First-principles data

Q: What does r2SCAN+rVV10 give for an isolated slab with 3 metal-atom layers built from bulk antipolar Pbca ZrO₂ in the (210) orientation (indexed on a 10.1 × 5.3 × 5.1 Å cell, bare) (remark: not checked against measurements; it may have no barrier to the lower form; only metastable; the k-mesh can miss a band edge)?
A: The IP (surface with the higher vacuum level) is 5.68 eV, the E_vac − E_VBM at the surface with the lower E_vac is 5.43 eV, the electron affinity χ on the side with the higher vacuum level is 2.15 eV, the electron affinity (E_vac − EC), lower-E_vac surface is 1.89 eV and the calculated band-gap energy (counting any surface states) is 3.53 eV.

Task: estimate the r2SCAN ΔSCF on r2SCAN+rVV10 geometries result for a C atom (in a molecule with no bond to the surface; bonded to 3 C and Hf; one of 2 alike) of intact adsorbed Hf(MeCp)2Me(OMe) on amorphous SiO₂ surface with Si-CH₃ species at an areal density of 4.1 nm⁻² (coverage 0.69 per nm²) (remark: not checked against measurements; one small patch, and a learned potential made the glass).
Answer: core-level C 1s binding-energy shift (relative to C bonded to 3 C and Hf in gaseous Hf(MeCp)2Me(OMe)) -0.90 eV, initial-state part of the C 1s shift (relative to C bonded to 3 C and Hf in gaseous Hf(MeCp)2Me(OMe)) -0.36 eV and final-state (screening) part of the C 1s shift (relative to C bonded to 3 C and Hf in gaseous Hf(MeCp)2Me(OMe)) -0.54 eV

Task: estimate the r2SCAN+rVV10 on rescaled rev-vdW-DF2 geometries result for boron ingress at the Ni/Si-terminated (111) face of NiSi (axes b < a < c, 1.3 B atoms/nm², from its most stable site on the surface to that up to 2.15 Å deep) (remark: not checked against measurements).
Answer: overall classical barrier height (ZPE excluded) 1.06 eV

Task: estimate the CCSD(T)//PBE0-D3(BJ) result for the gas-phase reaction YCp2(iPr) → YCp2 + iPr (remark: not checked against measurements; the program warned about an electronic state).
Answer: BDE_298 261.7 kJ/mol

Task: estimate the r2SCAN result for an isolated 0.88 nm thick (111) slab of metallic rhodium (Rh) (Fm-3m) (4 atomic layers, 300 K, current along [10-1], by projection on atomic spheres) (remark: its moments are unsure).
Answer: fraction of the ballistic conductance carried by layer 1 from the top 26.4 % and fraction of the ballistic conductance carried by layer 2 from the top 23.6 %

Task: estimate the HSE06 on r2SCAN geometries result for an O atom (bonded to 2 Ga and 1 Zn; 1.92 Å from the defect) at interstitial H (charge +1; as a hydroxyl; nearest metals Zn at 2.4 Å, Zn at 2.6 Å, In at 2.7 Å, Ga at 3.0 Å and In at 3.0 Å) in non-crystalline InGaZnO₄ formed by cooling at 270 kelvin per picosecond (remark: such values missed their lab check; a learned potential made the glass; includes a lasting rearrangement of the glass).
Answer: electric quadrupole coupling constant C_Q of the O-17 nucleus 4.10 MHz

Q: What does rev-vdW-DF2 give for an ordered monolayer of the thiol C12H10S (R-SH → RS* + H*, R = biphenyl-4-yl, H* on a surface anion) on bare (101) surface of anatase TiO₂ (5.17 molecules per nm², 2 per cell) (remark: this kind of calculation missed its lab check; such tilts were far too large)?
A: The mean tilt angle θ of the tails relative to the surface normal is 13 °.

Task: estimate the PBEsol + transition-state theory with r2SCAN vibrations result for the Cu adatom on Al-terminated D513 Cu2Al3(0001) (top atoms shifted to the lowest form found in the cut's own cell) (remark: the same calculation in r2SCAN missed its lab check on pure metals' adatoms; this form of the face wouldn't be stable in equilibrium).
Answer: log10 of the single-defect diffusivity in cm² s⁻¹ at 300 °C -12.5

Task: estimate the B2GP-PLYP-D3(BJ)//ωB97X-D3(BJ) result for the gas-phase dissociative electron attachment e⁻ + TeO2F2 → TeO2F⁻ + F (remark: not checked against measurements).
Answer: 0 K thermochemical threshold energy -1.00 eV

Q: What does r2SCAN+rVV10 give for Hf₀.₅Zr₀.₅O₂:Ni (Pca2₁, 6.25% cation-site substitution, 3.12% of O sites vacant for charge balance) (stress-free, one quasi-random Hf15Zr15Ni2O62 cell, single domain, axis 1 the long one and 3 along the polarization as counted from fluorite)?
A: The piezoelectric tensor component e33 at fixed internal coordinates is 0.55 C/m², the e33^int is -1.40 C/m² and the clamped-ion elastic stiffness C33 is 437 GPa.

Q: What does r2SCAN + one-dimensional multiphonon theory with HSE06 coupling give for the gallium–carbon complex (Ga_Si–Cᵢ) in diamond cubic elemental silicon (net spin 1 μB at charge 0 and 0 μB at charge -1, in a metastable form at charge 0) (remark: other routes probably dominate; such values missed their lab check badly, and real capture can be far faster)?
A: The σn(T = 300 K) for direct multiphonon capture of an electron at a defect of charge 0 is 1.3e-16 cm².

Q: What does harmonic transition-state theory on r2SCAN+rVV10//rev-vdW-DF2 give for the surface reaction RuH(PF₃)₃_ads → RuH(PF₃)₂_ads + PF₃_ads over Ru(0001) (remark: the same calculation in rev-vdW-DF2 missed its lab check on barriers; a bond is so stretched that an adsorbate may be little more than its pieces; a ligand is bound by another atom than usual; an earlier saddle may be higher)?
A: The base-10 logarithm of the per-site reverse rate constant in s⁻¹ at 300 °C and unit coverages is 5.9.

Task: estimate the ωB97M-V//ωB97X-D3(BJ) result for the gas-phase dissociative ionization e⁻ + Zn(OSiMe3) → Zn⁺ + OSiMe3 + 2 e⁻ (remark: not checked against measurements).
Answer: 0 K thermochemical threshold energy 11.37 eV

Q: What does r2SCAN give for an O atom (bonded to 1 In and 2 Ga; to 2 In and 2 Ga without the defect; 3.09 Å from the defect) at interstitial H (charge +1; as a hydroxyl; nearest metals Ga at 2.5 Å, Ga at 2.6 Å, Ga at 2.6 Å, In at 2.8 Å and In at 2.9 Å) in a-In-Ga-O (cation ratio In:Ga = 2:1) (remark: such values missed their lab check; a learned potential made the glass; the sign means little, as η is near 1)?
A: The electric quadrupole coupling constant C_Q of the O-17 nucleus is 3.39 MHz and the electric field gradient asymmetry parameter is 0.92.

Q: What does ωB97M(2)//PBE0-D3(BJ) give for the gas-phase reaction SnH3(vinyl) → SnH3 + vinyl (remark: not checked against measurements)?
A: The BDE_298 is 321.8 kJ/mol.

Task: estimate the scalar-relativistic r2SCAN result for an isolated neutral Br–Mo atom pair (lowest electronic state found, the interaction energy over the bare nuclei's repulsion) (remark: not checked against measurements).
Answer: φ(r = 0.7 Å) 0.0232, φ(r = 0.8 Å) 0.0165, φ(r = 0.9 Å) 0.0120, φ(r = 1 Å) 0.00862, φ(r = 1.1 Å) 0.00616 and φ(r = 1.2 Å) 0.00439

Task: estimate the r2SCAN result for an In atom (bonded to 5 O at 2.04 to 2.21 Å) in amorphous phase of In-Ga-Zn-O with 2:1:1 cation stoichiometry (defect-free, quenched sample 4) (remark: such values missed their lab check, which had only other elements; a learned potential made the glass).
Answer: ¹¹⁵In quadrupolar coupling constant C_Q 243 MHz and electric field gradient asymmetry parameter 0.81

Task: estimate the r2SCAN + one-dimensional multiphonon theory with HSE06 coupling result for a gold interstitial in beta-trisilicon tetranitride (P6₃/m) (net spin 0 μB at charge +1 and 1 μB at charge 0) (remark: other routes probably dominate; such values missed their lab check badly, and real capture can be far faster).
Answer: σn(T = 300 K) for direct multiphonon capture of an electron at a defect of charge +1 1.8e-19 cm² and direct multiphonon hole capture cross-section at 300 K, charge state 0 1.3e-19 cm²

Q: What does r2SCAN on r2SCAN+rVV10 geometries give for an O atom (bonded to C, and to Si of the surface; O-C 1.39 Å, O-surface Si 1.75 Å) of intact adsorbed W(CO)6 on clean Si-Co-Si trilayer-terminated CoSi₂(111) (coverage 0.91 per nm²) (remark: partly dissociated, with a bond stretched by over 18%; at best metastable, as a reacted form is lower)?
A: The Bader effective charge of oxygen in the ground state is -1.32 e, the Bader charge on O in the core-hole state, including the charge of the hole is -0.83 e and the adsorbate Bader electron gain in the core-hole state (overstates charge transfer) is 0.73.

Task: estimate the LAK on r2SCAN geometries result for a Ga atom (bonded to 4 O at 1.81 to 1.87 Å) in a-Ga-Zn-O (cation ratio Ga:Zn = 1:1) (defect-free, quenched sample 2) (remark: such values missed their lab check; a learned potential made the glass).
Answer: ⁷¹Ga quadrupolar coupling constant C_Q 22.2 MHz

Task: estimate the r2SCAN+rVV10 result for wurtzite GaN with In on 33.3% of the cation sites ((0001) film at +2% biaxial strain, one quasi-random Ga32In16N48 cell, uniform polarization reversal through the layered hexagonal structure).
Answer: mean anion–cation relative displacement 1.231 Å and path-averaged Z* per anion -3.04 e

Q: What does B2GP-PLYP-D3(BJ)//ωB97X-D3(BJ) give for gas-phase dissociative attachment (e + Y(SH)₃ → SH⁻ + Y(SH)₂) (remark: not checked against measurements)?
A: The 0 K thermochemical threshold energy is 1.85 eV.

Q: What does PBEsol on r2SCAN+rVV10 geometries give for a ferroelectric o-phase (Pca21) HfO₂ (001) layer between two grounded Au (111) contacts (8 cation planes thick, fcc Au strained to fit the film, abrupt single-domain model, polarization counted from cubic fluorite) (remark: the same calculation in HSE06 missed its lab check; an electrode reconstructed)?
A: The Schottky barrier for electrons ΦBn (P away from the contact) is 2.83 eV, the electron Schottky barrier height with polarization pointing toward the interface is 2.83 eV, the EF − EV at the interface that the polarisation points away from is 1.60 eV and the hole Schottky barrier height with polarization pointing toward the interface is 1.61 eV.

Task: estimate the RPBE ΔSCF on r2SCAN+rVV10 geometries result for a surface Mo atom (bonded to O and 10 Mo, and to F of the adsorbate; 1.1 Å below the adsorbate-free surface's top heavy atom) beside intact adsorbed BF3 on (110) surface of molybdenum with a 2×1 superstructure of oxygen in threefold hollows at half-monolayer coverage (coverage 0.89 per nm²) (remark: its lab check passed, but had no case like this).
Answer: Mo 3d5/2 BE (vs. EF, one-point calibration to experiment) 228.06 eV and Mo 3d5/2 binding energy shift relative to the substrate peak 0.17 eV